DFT results

## B2CsNbO6 in No. 31
r²SCAN results
density: 3.86 g/cm³
energy above competing phases: -18 meV/atom
cohesive energy: 6.37 eV/atom

## Ba3O7Ta2(001) slab in No. 139
r²SCAN results
surface energy: 0.4 J/m²